Calculated properties

Calculations on MgZnO₂ (space group R-3m, #166) (biaxially strained by -4.5% in the (0001) plane) with DFT (r2SCAN) yield a mean atomic volume of 8.9 A^3/atom.
With DFT (PBE), we obtain for a free-standing 2D crystal of Cr₃CoS₄Br₄ (+2.4% uniaxial strain along the shortest lattice vector) an electron work function of 5.80 eV.